Calculated properties

We ran GGA-PBEsol on tetragonal Pt2CoW in I4/mmm, no. 139 ((101)-layered antiferromagnetic order) and found that its net magnetic moment μ is 0.00 μ_B/atom.
When tetragonal MnK2F5 in P4/mmm, no. 123 is calculated with rSCAN (remark: not the ground state), the net magnetic moment μ is 0.50 μ_B/atom.
When CoNiMn2 in P-6m2 (on the lattice of CoNiPt2) is calculated with TM, the net magnetic moment μ is 2.42 μ_B/atom.
We ran r2SCAN-L on tetragonal Al3CoMn2 in P4/mmm, no. 123 and found that its net magnetic moment μ is 0.78 μ_B/atom.